Q: What does rev-vdW-DF2 give for the Hacac/Ir(100) adsorption system (Hacac: acetylacetone (enol)) (remark: this method missed its lab check)?
A: The adsorbate binding energy (negative = attractive) is -2.25 eV and the formation energy (gas-phase references: CH$_4$, H$_2$O, H$_2$) is 3.05 eV.

Task: estimate the binary-encounter-Bethe (BEB) theory on G0W0 levels//ωB97X-D3(BJ) result for gaseous WCl5(OSiMe3) (name: pentachloro(trimethylsiloxo)tungsten) (remark: not checked against measurements).
Answer: 100 eV total electron ionisation (EI) cross-section 35.0 Å², 200 eV total electron ionisation (EI) cross-section 27.2 Å², 500 eV total electron ionisation (EI) cross-section 15.7 Å² and 1000 eV total electron ionisation (EI) cross-section 9.45 Å²

Task: estimate the transition-state theory on RPBE//r2SCAN+rVV10 result for the etch step (*N)SiF3 + HF(g) + NH3(g) → *NH + NH3(g) + SiF4(g) (HF breaking the last Si-N back bond, with NH3 as the proton's relay; once the site has reacted with 2 HF) on a-Si$_3$N$_4$ (NH$_2$ areal density = 4.3 nm⁻², NH areal density = 4.3 nm⁻²) (initial d(Si-F) = 1.57, 1.58, 1.59 Å and d(Si-N) = 1.68 Å at the reacting Si, 1.68 Å bond broken, cell area 1.16 nm²) (remark: r2SCAN+rVV10 missed its lab check on barriers; a higher saddle may lie on the way; a lower path may exist; its edge-sharing tetrahedra may be unusually reactive; one patch of a glass that a learned potential made; one site of one small amorphous model; the reference surface relaxed to a lower form; the surface is metastable, as it has a lower form).
Answer: log10(k/s⁻¹) for barrier crossing from the adsorbed state at 25 °C -36.2, log10(k/s⁻¹) for barrier crossing from the adsorbed state at 250 °C -15.6 and log10(k/s⁻¹) for barrier crossing from the adsorbed state at 600 °C -4.6

Q: What does RPBE on rescaled r2SCAN geometries give for the bound O–vacancy pair, with the vacancy on the N site, in tungsten mononitride in Pm$\bar{3}$m (N vacancy creation plus O insertion beside 4 W, chemical potentials set by O$_2$ gas and pure nitrogen) (remark: not checked against measurements)?
A: The dissolution energy neglecting zero-point vibrations is -2.05 eV and the solution energy including r2SCAN zero-point energy is -2.01 eV.

Task: estimate the r2SCAN result for zinc-blende-type GaN alloyed with Mg and Sn at cation fractions of 25% and 25%, respectively (unstressed, disorder represented by a single Ga$_{24}$Mg$_{12}$Sn$_{12}$N$_{48}$ quasirandom cell) (remark: the same calculation in HSE06 missed its lab check).
Answer: theoretical E$_g$ (counting any defect levels) 0.87 eV

Q: What does r2SCAN give for a Ga atom (bonded to 4 O; 2.40 Å from the defect) at interstitial H (charge +1; as a hydroxyl; nearest metals Ga at 2.4 Å, In at 2.6 Å, Ga at 2.7 Å, Ga at 2.9 Å and Ga at 3.0 Å) in indium gallium oxide (amorphous, 1 In per 5 Ga) (remark: such values missed their lab check; a learned potential made the glass)?
A: The C_Q(⁷¹Ga) is 15.5 MHz and the EFG asymmetry parameter η is 0.74.

Task: estimate the transition-state theory on rev-vdW-DF2//r2SCAN+rVV10 result for the reaction PH2C(CH3)3(g) → PHC(CH3)3* + H* (dissociative adsorption; PHC(CH3)3 goes to the Ga atom and H to the P atom) at two bonded surface atoms (bare Ga and bare P) on adsorbate-free GaP(110) (simulation cell of area 1.25 nm²) (remark: r2SCAN+rVV10 missed its lab check on barriers).
Answer: log10(k/s⁻¹) from the adsorbed state at 400 °C 4.3, log10(k/s⁻¹) from the adsorbed state at 550 °C 5.9 and log10(k/s⁻¹) from the adsorbed state at 700 °C 7.0

Q: What does LDA give for wurtzite Al$_{0.75}$Sc$_{0.25}$N with substitutional Be (8.33% of cations) and substitutional O (8.33% of anions) (zero stress, single Al$_{32}$Sc$_{12}$Be$_4$N$_{44}$O$_4$ SQS, lowest-energy unconstrained switching path found, 48 f.u. reversed) (remark: not checked against measurements)?
A: The polarization reversal barrier is 61.2 meV per formula unit.

Task: estimate the DD-r2SCAN result for the $\mathrm{C_{Al}}$-$\mathrm{V_{O}}$ associate in alpha-aluminum oxide (net spin moment: 0 μB for charge +3, 1 μB for charge +2, metastable defect configuration for charge +2) (remark: it has rearranged away from the named sites; one charge is never the lowest (negative U); an unsure charge correction).
Answer: ΔQ (+3/+2) 1.88 amu^½ Å and largest atom displacement on changing charge state, +3/+2 0.23 Å

Task: estimate the rev-vdW-DF2//r2SCAN+rVV10 result for the etch step (*Ge)2(*GeH)Ge(OH) + HBr(g) → (*Ge)2GeBr(OH) + *GeH2 (HBr breaking the Ge-Ge dimer bond) on Ge(100)-(2×1) saturated with coadsorbed OH and H (one of each per dimer, OH in a same-side arrangement along the row) (reacting Ge with initial Ge–O 1.80 Å and Ge–Ge 2.44, 2.45, 2.51 Å, 2.51 Å bond cleaved, 1.28 nm² supercell) (remark: r2SCAN+rVV10 missed its lab check on barriers; a higher saddle may lie on the way; a proton is already shared or passed in the adsorbed state).
Answer: E$_{act}$ (adsorbed reactants → TS) 1.53 eV

Q: What does r2SCAN+rVV10 give for a parallel bilayer of MoSi2N4 in AbBcBbA AbBcBbA stacking (under -2% biaxial strain, stacking listed bottom to top, anions in uppercase) (remark: not checked against measurements)?
A: The energy vs. the AbBcBbA BcCaCcB stacking is 56.64 meV per unit cell and the interlayer gap Δz between the interfacial atomic planes is 3.447 Å.

Q: What does rev-vdW-DF2 give for an ordered monolayer of the carboxylic acid C12H24O2 (R-COOH → RCOO* + H*, R = undecyl, H* on a surface anion) on clean (10$\bar{1}$0) facet of GaN (surface density 2.43 molecules per nm², 2 in each cell)?
A: The number of gauche defects in the chains is 0 per cell, the mean count of surface attachment bonds is 2 per molecule and the mean O_ads–Ga_surf bond length is 1.99 Å.

Task: estimate the r2SCAN+rVV10 result for the band of the antisymmetric Si-Cl stretch of Cl bonded to Si (one mode per cell) at the reacting site after the step SiCl4 → SiCl3* + Cl* on adsorbate-free monoclinic HfO$_2$($\bar{1}$11) (simulation cell of 1.3 nm²) (remark: the product may have lower forms).
Answer: mean length of the bonds involved in the stretch 2.024 Å and interatomic force constant along the bond axis, from the Cartesian Hessian 15.8 eV/Å²

Q: What does rev-vdW-DF2 give for outward migration of atomic hydrogen at the silicon-terminated (011) surface of PtSi (a, b, c labelled so that b < a < c, most weakly bound adatom of the H layer at 10.1 atoms per square nanometre (8 per cell), all other adatoms left adsorbed, from the lowest-energy site between 2.37 and 4.73 Å deep to the lowest-energy site no deeper than 2.37 Å) (remark: not checked against measurements)?
A: The overall energy barrier without zero-point correction is 0.25 eV, the ΔZPE‡ is 0.01 eV and the frequency prefactor evaluated at 300 °C is 6.2e+12 s⁻¹.

Task: estimate the PBEsol result for Pd on Ru's site at the basal ⟨a⟩ edge dislocation in Ru in P63/mmc (Burgers vector 1/3⟨11-20⟩, line along ⟨1-100⟩, glide plane (0001), one defect per 9.3 Å of line).
Answer: distance between Pd and its closest neighboring atom in the bulk 2.66 Å and Löwdin atomic charge on Pd (bulk) 0.30 e

Task: estimate the rev-vdW-DF2 result for an ordered monolayer of the phosphonic acid C10H6F17O3P (R-PO(OH)2 → RPO3* + H2, R = 1H,1H,2H,2H-perfluorodecyl) on clean Rh(111) (surface density 2.3 molecules per nm², 1 in each cell) (remark: this kind of calculation missed its lab check; such changes were mostly too negative).
Answer: work function change upon coating 0.41 eV

Task: estimate the result of a mean-field microkinetic model on r2SCAN+rVV10//rev-vdW-DF2 (worse than guessing on published processes) for thermal ALD of Pt on Pt(111) from PtF6, then CH3OH (doses: 10 Pa for 2 s then 100 Pa for 10 s, with 5 s purges) (remark: this model missed its lab check; depends on steps whose barriers are unknown; near this end, the outcome rests on a by-product's vapour pressure, which is very unsure).
Answer: upper bound of the ALD temperature window, 50–400 °C scan 225 °C

Q: What does harmonic transition-state theory on optB88-vdW//rev-vdW-DF2 give for SiHCl$_3$(ad) → SiCl$_3$(ad) + H(ad) on Ni-terminated δ-Ni$_2$Si(100) (axis lengths b < a < c) with Ni precoverage 22.9 nm⁻² (A = 1.05 nm²) (remark: the same calculation in rev-vdW-DF2 missed its lab check on clean surfaces' barriers; the saddle is mainly another motion than the bond's breaking; may be too fast, as any rise to the separated fragments isn't counted)?
A: The log₁₀ of the surface reaction probability per collision from the gas phase at 300 °C is 0.0.

Q: What does rev-vdW-DF2 give for the reaction MoO2Cl2* → MoO2Cl* + Cl* on Si-terminated tetragonal MoSi2(112) precovered with 4.8 Cl per nm² (1.24 nm² cell) (remark: this method missed its lab check on clean surfaces' barriers; the surface itself rearranges; the layer rearranges into a higher form than its reference, and a lower one may exist; no saddle, as the path falls straight to the products; the top lies below the separated reactants or products)?
A: The proposed-path barrier height above the adsorbed initial state is -0.06 eV and the E$_{max}$(proposed path) − E(gas-phase reactant) is -2.19 eV.

Task: estimate the rev-vdW-DF2 result for an adatom of Cl on the S face of free-standing Janus 2H-WSSe monolayer (remark: not checked against measurements).
Answer: defect formation energy in the neutral charge state, with the chemical potential set by Cl$_2$ gas 0.42 eV

Q: What does HSE06 on r2SCAN geometries give for an O atom (bonded to 1 Ga and 3 Zn; 3.85 Å from the defect) at an O vacancy (charge +2; the missing O was bonded to 1 Ga and 2 Zn; nearest metals Zn at 2.3 Å, Zn at 2.4 Å, Zn at 2.9 Å, Ga at 3.0 Å and Ga at 3.1 Å) in amorphous multicomponent oxide with In, Ga and Zn cations in a mole ratio of 1:3:6 (remark: such values missed their lab check; a learned potential made the glass; includes a lasting rearrangement of the glass)?
A: The C_Q (e²qQ/h) of ¹⁷O is -2.88 MHz.

Q: What does r2SCAN give for an O atom (bonded to 1 In, 1 Ga and 1 Zn; to 2 In and 1 Zn without the defect; 3.59 Å from the defect) at an O vacancy holding one H (charge -1; as H on metal; the missing O was bonded to 3 In and 1 Zn; nearest metals Zn at 2.1 Å, In at 2.3 Å, In at 2.5 Å, In at 2.5 Å and In at 2.8 Å) in low-density amorphous InGaZnO$_4$ (5.53 g/cm³) (remark: not checked against measurements; a learned potential made the glass; it may ionize in a larger cell; metals trap two of the electrons, and in HSE06 such forms are almost never as stable as charge +1; without the cell's charged background, about 0.2 eV higher per unit of positive charge; with the core hole its sign may differ)?
A: The initial-state ΔBE(O 1s) vs. the O mean in the defect-free film is -0.67 eV and the change in the atom's initial-state O 1s binding energy on introducing the defect is -0.20 eV.

Task: estimate the r2SCAN result for the $\mathrm{B_{Mg}}$-$\mathrm{Ti_{Mg}}$ associate in rock-salt magnesia (charge +1, C1 symmetry, local vibrational mode: the highest of 4, mainly a stretch of O-B).
Answer: proportion of the vibrational mode's kinetic energy localised on the boron of the defect 0.74, fraction of the mode's kinetic energy on one O atom 1.39 Å from the defect B atom 0.18, kinetic energy distribution (KED) fraction for the more strongly contributing of 2 O atoms located 1.41 Å from the defect B 0.03, fraction of the mode's kinetic energy on an O atom 1.41 Å from the defect's B (smaller fraction of 2 such atoms) 0.03 and tilt of the defect B atom's oscillation direction away from ⟨111⟩ 19 deg

Q: What does RPBE on r2SCAN geometries give for Pd diffusing by the vacancy mechanism in ruthenium monosilicide in Pm$\bar{3}$m (substitutional on the Si site, paired with V_Si) (remark: not checked against measurements; activation energies built on it missed their lab check)?
A: The activation energy for migration in three dimensions is 2.76 eV and the highest transition-state energy among the impurity hops, referenced to the ground-state impurity–vacancy complex is 2.76 eV.

Q: What does r2SCAN+rVV10 give for a single Cs atom on unsupported monolayer hexagonal BN with a one-ring, six-atom pore (remark: this method missed its lab check)?
A: The binding energy at the most stable site, relative to the free atom (positive = bound) is 3.28 eV, the transition-state energy for penetration relative to the free atom is -3.03 eV, the formation energy at the most stable site, referenced to bulk Cs is -2.50 eV, the relative energy of the pass-through transition state (zero: Cs atom in its bulk) is -2.25 eV, the energy at the most stable site relative to an adatom on the pristine sheet is -3.00 eV and the energy difference between the penetration transition state and an adatom on the pristine sheet, positive if the transition state is higher is -2.75 eV.

Task: estimate the r2SCAN+rVV10 on rev-vdW-DF2 geometries result for an ordered monolayer of the alkyne C8H6 (Si-H* + R-C≡CH → Si-CH=CHR*, R = phenyl) on Si(110), with one H on each top Si atom (4.79 molecules per nm², 2 per cell) (remark: not checked against measurements).
Answer: energy of reaction per attached molecule starting from the unfunctionalised substrate and the gas (negative if downhill) -2.55 eV

Q: What does HSE06 give for an As dangling bond (backed by one As, one Ga and one In) with added SH near the interface of Al2O3 on As-terminated In0.5Ga0.5As(001) (1.3 Å into the In0.5Ga0.5As from interface 2, the lower As-terminated (001) face of In0.5Ga0.5As against Al2O3) (remark: one site in one model; the passivant doesn't stay bonded at the defect; the defect moves or rebonds away from this site; its depth differs with its charge)?
A: The M$_{tot}$ (spin) for charge state -2 is 0.00 μ_B.

Q: What does harmonic transition-state theory on RPBE//rev-vdW-DF2 give for the surface reaction AlCl3(ads) → AlCl2(ads) + Cl(ads) on Al/Co-terminated CoAl(110) initially covered with CH2CHCH2 at 3.3 per nm² (0.91 nm² cell) (remark: the barrier may be too high, as the path starts above the reactants' lowest state; the saddle has no imaginary mode on a rigid slab; the layer rearranges into a higher form than its reference, and a lower one may exist; may be too fast, as any rise to the separated fragments isn't counted)?
A: The log10 of the forward rate constant in s⁻¹ at 200 °C is 5.2, the log10 of the forward rate constant in s⁻¹ at 300 °C is 6.5, the log10 of the forward rate constant in s⁻¹ at 400 °C is 7.4 and the log10 of the probability of reaction per impinging gas molecule at 300 °C, provided the layer does not block it is -5.6.

Task: estimate the r2SCAN+rVV10 result for PtSSe on HfS$_2$ with the Se plane at the interface (Se-Pt-S upward), AbC BcA stacking (site order bottom to top, uppercase = anion, coherently strained layers) (remark: not checked against measurements).
Answer: ΔE relative to AbC AbC stacking 10.85 meV per unit cell, interlayer gap Δz between the interfacial atomic planes 3.177 Å, ΔV (top vacuum − bottom vacuum) -706.9 mV, in-plane rigid-layer mode frequency 12.5 1/cm, layer-breathing mode (LBM) frequency for rigid layers 28.2 1/cm and interlayer charge transfer (electrons moved from the lower to the upper layer) -0.73 ×10¹² cm⁻²

Task: estimate the HSE06 result for the $\mathrm{C_{N}}$-$\mathrm{Mg_{B}}$ associate in h-boron nitride (in the 0 charge state, C1 point group, lattice fixed at experiment).
Answer: ⟨d(C–B)⟩ over 2 B neighbors of the defect C 1.470 Å

Task: estimate the PBEsol ΔSCF on r2SCAN geometries result for the $\mathrm{N_{O}}$-$\mathrm{Ta_{Hf}}$ associate in HZO in Pc (polar orthorhombic phase, Hf and Zr in alternate (001) planes, charge +2, on the O site with 2 Hf at 2.04 to 2.13 Å and 1 Zr at 2.17 Å, atom: O with 1 N at 1.55 Å, 1 Ta at 1.97 Å and 1 Zr at 2.23 Å, 1.5 Å from the defect) (remark: such values missed their lab check).
Answer: O 1s core-level shift relative to the same site in the perfect crystal 2.39 eV and O 1s core-level binding energy shift relative to the average over O sites in the perfect crystal 2.16 eV

Q: What does HSE06 give for the $\mathrm{Zn_{Al}}$-$\mathrm{V_{Al}}$ associate in zinc-blende aluminum arsenide in F$\bar{4}$3m (most stable configuration on the diffusion path) (remark: the pair may not be bound; a rival form or path lies close; not checked against measurements)?
A: The ΔV$_{rel}$ (q = -4, E$_F$ = E$_V$) is -6.2 Å³ and the relaxation volume ΔV$_{rel}$ of the -4 charge state, Fermi energy at the conduction band edge is 7.5 Å³.